Relaxed structures from a DFT study of Bi on Si's site at the perfect 60° dislocation in Si (Fd-3m)

They can include metastable forms and reference structures, such as a clean host or a free molecule. Learned potentials proposed many of the starting structures, and made any amorphous part.

The defect in the dipole's cell (BiSi575, charge +1), relaxed in r2SCAN:
576
Lattice="18.2425 -18.9558 -1.0481 21.6862 18.9558 0.6063 0 0 15.3992" pbc="T T T"
Si 23.78 -0.416 -0.166
Si 25.914 0.434 -0.166
Si 17.621 -2.762 -0.061
Si 19.828 -16.201 0.008
Si 22.112 -15.403 0.021
Si 15.473 -3.598 0.007
Si 22.088 -3.569 -0.032
Si 24.295 -2.752 -0.009
Si 15.494 -15.429 0.066
Si 15.643 -13.078 0.135
Si 22.275 -13.036 0.071
Si 24.548 -12.274 0.111
Si 17.848 -12.25 0.088
Si 17.889 -9.891 0.106
Si 24.591 -9.88 0.109
Si 20.1 -9.089 0.082
Si 13.498 -6.832 0.145
Si 20.041 -6.727 0.051
Si 26.834 -6.657 0.123
Si 15.639 -5.95 0.087
Si 22.252 -5.934 0.05
Si 29.076 -3.309 0.14
Si 11.298 -3.18 0.142
Si 13.542 -9.149 0.174
Si 26.847 -9.082 0.168
Si 29.088 -5.766 0.183
Si 11.342 -9.877 0.342
Si 31.535 -2.641 0.349
Si 10.892 -0.932 0.33
Si 9.127 -6.141 0.481
Si 38.806 -0.427 0.512
Si 32.278 -0.348 0.504
Si 34.547 0.4 0.538
Si 6.912 -6.782 0.603
Si 9.143 -3.856 0.586
Si 34.96 2.742 0.73
Si 4.991 -2.747 0.754
Si 30.813 3.841 0.906
Si 33.032 6.774 0.88
Si 5.438 -0.412 0.967
Si 7.711 0.31 1.037
Si 1.154 0.412 0.972
Si 30.817 6.13 1
Si 8.402 2.619 1.132
Si 28.596 9.868 1.14
Si 28.655 3.166 1.339
Si 10.841 3.289 1.341
Si 10.841 5.743 1.295
Si 26.434 6.822 1.338
Si 13.086 9.06 1.314
Si 26.396 9.14 1.306
Si 24.301 13.068 1.347
Si 29.048 0.908 1.37
Si 17.674 5.912 1.432
Si 24.294 5.934 1.392
Si 13.093 6.634 1.359
Si 19.885 6.709 1.43
Si 19.835 9.072 1.4
Si 15.342 9.86 1.373
Si 22.046 9.877 1.375
Si 22.096 12.236 1.394
Si 15.391 12.255 1.372
Si 17.665 13.019 1.412
Si 24.458 15.419 1.417
Si 15.618 2.725 1.494
Si 22.303 2.747 1.54
Si 17.826 3.546 1.514
Si 24.455 3.579 1.472
Si 17.836 15.387 1.463
Si 20.122 16.187 1.474
Si 13.971 -0.458 1.675
Si 20.517 -0.418 1.731
Si 16.108 0.388 1.663
Si 22.688 0.403 1.748
Si 27.155 -0.323 1.778
Si 18.766 -15.399 1.946
Si 18.747 -3.572 1.881
Si 25.528 -3.51 1.946
Si 14.373 -2.808 1.927
Si 20.929 -2.764 1.872
Si 16.531 -16.236 1.971
Si 18.933 -13.039 2.002
Si 21.171 -12.24 1.997
Si 21.218 -9.873 2.006
Si 16.796 -9.098 2.037
Si 23.455 -9.085 2.023
Si 16.734 -6.745 2.012
Si 23.413 -6.706 1.987
Si 18.917 -5.931 1.968
Si 25.647 -5.893 2.025
Si 12.362 -3.908 2.046
Si 27.772 -2.628 2.008
Si 14.583 -12.258 2.068
Si 14.613 -9.923 2.096
Si 27.973 -9.924 2.112
Si 30.227 -6.62 2.135
Si 12.434 -6.189 2.122
Si 32.518 -5.883 2.244
Si 10.237 -9.16 2.305
Si 32.642 -3.496 2.286
Si 34.994 -2.763 2.348
Si 31.218 0.716 2.32
Si 10.229 -6.86 2.366
Si 8.124 -2.951 2.546
Si 35.533 -0.436 2.455
Si 37.794 0.381 2.461
Si 5.864 -5.963 2.55
Si 5.938 -3.637 2.647
Si 33.975 3.623 2.675
Si 10.845 -0.899 2.774
Si 31.773 2.951 2.778
Si 34.063 5.952 2.777
Si 2.196 -0.399 2.898
Si 4.483 0.404 2.936
Si 8.568 -0.67 2.958
Si 4.957 2.741 2.994
Si 29.718 6.83 2.975
Si 29.699 9.133 3.034
Si 7.302 3.464 3.06
Si 7.421 5.854 3.093
Si 27.549 6.058 3.242
Si 9.709 6.597 3.197
Si 11.961 9.901 3.22
Si 25.306 9.937 3.224
Si 12.147 2.624 3.321
Si 14.284 5.877 3.305
Si 16.518 6.691 3.344
Si 23.188 6.726 3.316
Si 16.481 9.071 3.308
Si 23.136 9.081 3.292
Si 18.719 9.859 3.324
Si 18.773 12.227 3.334
Si 25.343 12.263 3.258
Si 21.014 13.028 3.329
Si 25.559 2.796 3.412
Si 14.393 3.494 3.383
Si 21.17 3.559 3.445
Si 27.644 3.734 3.365
Si 21.004 5.917 3.361
Si 21.192 15.388 3.389
Si 23.435 16.22 3.37
Si 12.686 0.305 3.502
Si 18.987 2.747 3.46
Si 17.211 -0.426 3.632
Si 19.372 0.4 3.627
Si 23.904 -0.397 3.689
Si 26.067 0.484 3.695
Si 22.1 -3.559 3.816
Si 17.629 -2.768 3.796
Si 24.314 -2.743 3.841
Si 19.829 -16.198 3.86
Si 15.478 -15.43 3.903
Si 22.11 -15.395 3.871
Si 22.275 -13.03 3.92
Si 17.845 -12.251 3.936
Si 20.101 -9.087 3.93
Si 20.046 -6.722 3.897
Si 15.638 -5.957 3.942
Si 22.258 -5.926 3.898
Si 15.483 -3.603 3.852
Si 11.219 -2.999 3.856
Si 15.636 -13.076 3.973
Si 24.547 -12.268 3.959
Si 17.889 -9.891 3.955
Si 24.592 -9.876 3.957
Si 26.848 -9.078 4.016
Si 13.51 -6.872 4.049
Si 26.836 -6.654 3.972
Si 29.088 -5.767 4.032
Si 29.08 -3.317 3.987
Si 13.544 -9.182 4.054
Si 11.338 -9.901 4.197
Si 31.509 -2.646 4.195
Si 32.097 -0.319 4.242
Si 9.136 -6.095 4.318
Si 34.431 0.409 4.337
Si 6.922 -6.755 4.444
Si 9.134 -3.797 4.411
Si 38.821 -0.434 4.372
Si 5.017 -2.748 4.62
Si 34.938 2.736 4.566
Si 33.018 6.746 4.738
Si 1.145 0.417 4.819
Si 30.804 3.792 4.777
Si 5.541 -0.424 4.857
Si 30.804 6.09 4.863
Si 7.883 0.289 4.975
Si 8.435 2.625 4.993
Si 28.599 9.893 4.982
Si 26.421 6.864 5.13
Si 26.393 9.173 5.126
Si 10.857 3.297 5.2
Si 10.848 5.747 5.15
Si 24.295 5.944 5.236
Si 13.097 6.636 5.21
Si 13.088 9.061 5.165
Si 15.343 9.86 5.225
Si 22.047 9.876 5.224
Si 22.098 12.237 5.245
Si 15.392 12.252 5.225
Si 24.307 13.066 5.207
Si 15.607 2.725 5.341
Si 28.719 2.98 5.312
Si 24.444 3.589 5.323
Si 17.67 5.909 5.283
Si 19.882 6.707 5.282
Si 19.835 9.071 5.25
Si 17.667 13.013 5.263
Si 17.839 15.379 5.314
Si 24.474 15.419 5.279
Si 20.122 16.183 5.324
Si 22.297 2.754 5.382
Si 17.821 3.541 5.363
Si 13.836 -0.504 5.497
Si 15.999 0.376 5.497
Si 20.538 -0.417 5.559
Si 22.699 0.41 5.554
Si 18.754 -3.574 5.734
Si 20.936 -2.763 5.719
Si 27.245 -0.324 5.677
Si 16.517 -16.233 5.812
Si 18.758 -15.402 5.794
Si 21.168 -12.242 5.848
Si 23.412 -6.708 5.836
Si 18.926 -5.932 5.818
Si 12.289 -3.738 5.809
Si 25.534 -3.512 5.797
Si 14.374 -2.811 5.763
Si 18.929 -13.042 5.852
Si 14.598 -12.274 5.922
Si 21.216 -9.874 5.856
Si 16.801 -9.096 5.887
Si 23.455 -9.087 5.873
Si 16.743 -6.742 5.862
Si 12.385 -6.063 5.938
Si 25.647 -5.894 5.876
Si 27.781 -2.642 5.859
Si 14.63 -9.949 5.955
Si 27.974 -9.918 5.961
Si 30.229 -6.615 5.985
Si 10.24 -9.142 6.145
Si 32.518 -5.874 6.092
Si 32.643 -3.483 6.128
Si 10.22 -6.84 6.205
Si 34.991 -2.758 6.191
Si 31.376 0.658 6.236
Si 35.48 -0.423 6.256
Si 37.766 0.384 6.289
Si 5.881 -5.958 6.406
Si 8.185 -2.95 6.419
Si 29.093 0.879 6.4
Si 5.982 -3.628 6.512
Si 34.008 3.626 6.534
Si 31.822 2.94 6.635
Si 34.077 5.953 6.63
Si 2.182 -0.397 6.727
Si 4.447 0.416 6.745
Si 4.957 2.747 6.835
Si 29.707 6.854 6.813
Si 8.77 -0.727 6.916
Si 7.303 3.479 6.9
Si 7.42 5.865 6.938
Si 29.7 9.154 6.875
Si 9.709 6.604 7.046
Si 27.57 3.894 7.114
Si 27.503 6.178 7.052
Si 23.14 9.086 7.142
Si 11.962 9.905 7.07
Si 25.321 9.919 7.08
Si 25.36 12.253 7.112
Si 12.15 2.593 7.18
Si 25.558 2.795 7.247
Si 14.39 3.484 7.237
Si 14.281 5.869 7.157
Si 21.01 5.917 7.211
Si 16.515 6.687 7.195
Si 23.194 6.732 7.164
Si 16.479 9.067 7.158
Si 18.717 9.855 7.175
Si 18.771 12.222 7.185
Si 21.01 13.023 7.179
Si 21.186 15.382 7.237
Si 23.422 16.223 7.213
Si 18.988 2.748 7.308
Si 21.171 3.557 7.294
Si 17.207 -0.421 7.443
Si 12.75 0.279 7.426
Si 19.379 0.399 7.449
Si 23.814 -0.405 7.515
Si 25.953 0.445 7.497
Si 17.62 -2.762 7.637
Si 19.832 -16.201 7.707
Si 22.115 -15.403 7.72
Si 20.045 -6.724 7.749
Si 22.256 -5.928 7.748
Si 15.472 -3.598 7.706
Si 22.098 -3.563 7.665
Si 24.305 -2.741 7.683
Si 15.491 -15.431 7.764
Si 15.641 -13.08 7.832
Si 22.277 -13.034 7.77
Si 24.55 -12.272 7.81
Si 17.846 -12.25 7.786
Si 17.89 -9.891 7.805
Si 24.594 -9.877 7.807
Si 20.101 -9.087 7.78
Si 13.497 -6.832 7.843
Si 26.84 -6.651 7.821
Si 15.638 -5.95 7.785
Si 29.094 -3.307 7.837
Si 11.297 -3.179 7.842
Si 13.541 -9.149 7.873
Si 26.849 -9.077 7.866
Si 29.093 -5.761 7.885
Si 11.341 -9.877 8.04
Si 10.891 -0.931 8.031
Si 31.537 -2.633 8.052
Si 9.127 -6.14 8.18
Si 38.817 -0.43 8.206
Si 32.238 -0.325 8.153
Si 34.515 0.4 8.217
Si 6.912 -6.781 8.303
Si 9.142 -3.855 8.286
Si 34.959 2.734 8.425
Si 4.991 -2.747 8.454
Si 30.8 3.851 8.588
Si 33.028 6.774 8.577
Si 5.439 -0.412 8.668
Si 7.712 0.31 8.737
Si 1.161 0.411 8.67
Si 30.813 6.136 8.696
Si 8.402 2.619 8.832
Si 28.596 9.869 8.839
Si 29.045 0.913 8.854
Si 28.644 3.165 9.009
Si 10.842 3.289 9.041
Si 10.841 5.742 8.995
Si 26.428 6.834 9.02
Si 13.087 9.059 9.014
Si 26.393 9.149 9
Si 24.301 13.067 9.048
Si 17.674 5.912 9.131
Si 24.29 5.94 9.089
Si 13.093 6.633 9.059
Si 19.885 6.709 9.129
Si 19.835 9.072 9.1
Si 15.343 9.86 9.074
Si 22.046 9.877 9.074
Si 22.096 12.236 9.094
Si 15.391 12.254 9.072
Si 17.666 13.017 9.112
Si 24.459 15.418 9.117
Si 15.618 2.725 9.194
Si 22.296 2.749 9.235
Si 17.826 3.547 9.213
Si 24.444 3.586 9.16
Si 17.837 15.384 9.161
Si 20.123 16.185 9.173
Si 13.971 -0.458 9.374
Si 20.514 -0.419 9.418
Si 27.18 -0.302 9.437
Si 16.108 0.388 9.362
Si 22.683 0.404 9.416
Si 18.768 -15.398 9.643
Si 18.746 -3.572 9.578
Si 25.533 -3.504 9.639
Si 14.373 -2.808 9.626
Si 20.928 -2.764 9.564
Si 16.535 -16.237 9.664
Si 18.934 -13.038 9.699
Si 21.172 -12.239 9.695
Si 21.219 -9.872 9.705
Si 16.796 -9.098 9.735
Si 23.456 -9.084 9.721
Si 16.734 -6.745 9.71
Si 23.415 -6.704 9.684
Si 18.917 -5.931 9.666
Si 25.649 -5.889 9.721
Si 12.362 -3.907 9.746
Si 27.775 -2.615 9.693
Si 14.582 -12.259 9.765
Si 14.612 -9.923 9.793
Si 27.973 -9.924 9.81
Si 30.228 -6.622 9.833
Si 12.434 -6.189 9.821
Si 32.518 -5.883 9.945
Si 10.237 -9.159 10.003
Si 32.642 -3.496 9.981
Si 34.995 -2.764 10.046
Si 31.176 0.72 9.971
Si 10.229 -6.859 10.065
Si 35.54 -0.438 10.118
Si 37.799 0.381 10.147
Si 8.124 -2.951 10.246
Si 5.864 -5.964 10.251
Si 5.938 -3.637 10.348
Si 31.765 2.942 10.448
Si 33.969 3.621 10.365
Si 10.845 -0.899 10.476
Si 34.062 5.951 10.472
Si 2.196 -0.4 10.598
Si 4.483 0.404 10.636
Si 8.568 -0.67 10.658
Si 4.957 2.741 10.694
Si 29.719 6.832 10.672
Si 29.698 9.135 10.735
Si 7.302 3.464 10.759
Si 7.421 5.854 10.792
Si 27.54 6.082 10.926
Si 9.709 6.597 10.896
Si 11.961 9.9 10.92
Si 25.307 9.935 10.926
Si 12.148 2.624 11.021
Si 27.612 3.761 11.002
Si 14.284 5.876 11.005
Si 16.519 6.691 11.044
Si 23.187 6.728 11.015
Si 16.481 9.071 11.008
Si 23.135 9.083 10.993
Si 18.72 9.858 11.025
Si 18.774 12.226 11.035
Si 25.344 12.261 10.959
Si 21.014 13.027 11.03
Si 25.537 2.807 11.107
Si 14.394 3.494 11.083
Si 21.168 3.559 11.143
Si 21.003 5.917 11.061
Si 21.193 15.387 11.088
Si 23.435 16.219 11.071
Si 12.687 0.305 11.203
Si 18.986 2.747 11.159
Si 17.214 -0.425 11.33
Si 19.376 0.4 11.321
Si 26.018 0.485 11.317
Si 23.867 -0.406 11.362
Si 22.09 -3.564 11.511
Si 17.63 -2.767 11.494
Si 24.303 -2.751 11.529
Si 19.828 -16.198 11.558
Si 15.485 -15.427 11.596
Si 22.109 -15.396 11.57
Si 22.273 -13.031 11.619
Si 17.847 -12.25 11.633
Si 20.1 -9.088 11.628
Si 20.043 -6.724 11.595
Si 15.64 -5.955 11.641
Si 22.254 -5.93 11.594
Si 15.484 -3.601 11.551
Si 11.22 -2.999 11.556
Si 15.639 -13.073 11.669
Si 24.546 -12.269 11.657
Si 17.889 -9.89 11.653
Si 24.59 -9.878 11.655
Si 26.847 -9.081 11.714
Si 13.512 -6.869 11.748
Si 26.833 -6.657 11.668
Si 29.086 -5.768 11.729
Si 29.072 -3.316 11.671
Si 13.548 -9.178 11.752
Si 11.341 -9.894 11.895
Si 31.512 -2.644 11.894
Si 32.136 -0.322 11.87
Si 9.136 -6.096 12.018
Si 34.464 0.409 12.006
Si 6.922 -6.756 12.145
Si 9.134 -3.798 12.111
Si 38.815 -0.433 12.066
Si 5.016 -2.748 12.321
Si 34.946 2.742 12.251
Si 33.028 6.756 12.434
Si 1.141 0.418 12.517
Si 30.832 3.802 12.453
Si 5.54 -0.424 12.558
Si 30.813 6.101 12.562
Si 7.882 0.289 12.675
Si 8.435 2.625 12.693
Si 28.6 9.89 12.684
Si 10.847 5.747 12.849
Si 26.423 6.857 12.834
Si 26.394 9.169 12.828
Si 10.857 3.297 12.9
Si 24.293 5.947 12.937
Si 13.097 6.636 12.91
Si 13.088 9.061 12.865
Si 15.343 9.859 12.925
Si 22.047 9.876 12.926
Si 22.098 12.237 12.946
Si 15.393 12.252 12.924
Si 24.307 13.063 12.909
Si 15.608 2.724 13.042
Si 28.701 3.132 12.955
Si 24.436 3.591 13.025
Si 17.671 5.908 12.983
Si 19.884 6.706 12.983
Si 19.835 9.071 12.951
Si 17.666 13.014 12.963
Si 17.839 15.38 13.012
Si 24.474 15.418 12.98
Si 20.121 16.183 13.023
Si 22.291 2.752 13.082
Si 17.822 3.54 13.064
Si 13.839 -0.504 13.197
Si 16.004 0.376 13.197
Si 26.955 -0.472 13.322
Si 20.537 -0.417 13.258
Si 22.699 0.409 13.251
Si 18.753 -3.573 13.433
Si 20.935 -2.764 13.418
Si 16.514 -16.233 13.511
Si 18.756 -15.404 13.493
Si 21.165 -12.247 13.547
Si 23.396 -6.725 13.535
Si 18.928 -5.93 13.518
Si 12.29 -3.739 13.509
Si 25.491 -3.554 13.494
Si 14.376 -2.812 13.463
Si 27.737 -2.71 13.544
Si 18.926 -13.044 13.551
Si 14.613 -12.262 13.621
Si 21.21 -9.881 13.556
Si 16.806 -9.091 13.586
Si 23.447 -9.1 13.572
Si 16.745 -6.738 13.562
Si 12.386 -6.064 13.638
Si 25.629 -5.926 13.574
Si 14.636 -9.939 13.654
Si 27.973 -9.919 13.66
Si 30.227 -6.614 13.683
Si 10.24 -9.144 13.845
Si 32.517 -5.874 13.791
Si 32.645 -3.482 13.825
Si 10.22 -6.841 13.905
Si 34.992 -2.757 13.89
Si 31.719 0.693 13.926
Si 35.477 -0.422 13.953
Si 37.763 0.385 13.988
Bi 29.148 0.72 14.031
Si 5.881 -5.958 14.106
Si 8.185 -2.951 14.119
Si 5.982 -3.628 14.212
Si 34.048 3.656 14.226
Si 31.859 2.996 14.331
Si 34.094 5.977 14.329
Si 2.175 -0.395 14.428
Si 4.443 0.416 14.446
Si 4.955 2.747 14.535
Si 29.709 6.848 14.516
Si 8.77 -0.727 14.615
Si 7.301 3.479 14.599
Si 7.419 5.865 14.637
Si 29.701 9.149 14.577
Si 9.708 6.604 14.745
Si 27.567 3.886 14.838
Si 27.502 6.174 14.763
Si 23.141 9.084 14.844
Si 11.961 9.905 14.769
Si 25.324 9.913 14.785
Si 25.362 12.249 14.814
Si 12.15 2.592 14.88
Si 25.551 2.79 14.945
Si 14.39 3.483 14.937
Si 14.281 5.869 14.857
Si 21.011 5.915 14.912
Si 16.515 6.686 14.894
Si 23.196 6.731 14.868
Si 16.479 9.066 14.858
Si 18.717 9.856 14.875
Si 18.771 12.223 14.885
Si 21.009 13.024 14.879
Si 21.185 15.384 14.937
Si 23.42 16.224 14.912
Si 18.989 2.746 15.01
Si 21.173 3.555 14.999
Si 17.212 -0.421 15.145
Si 12.751 0.279 15.125
Si 19.386 0.399 15.154
